{"compound": "HfNbRh6", "space_group": "P4/mmm, tetragonal", "method": "DFT (PBEsol)", "cell volume per atom [Å^3/atom]": 14.5}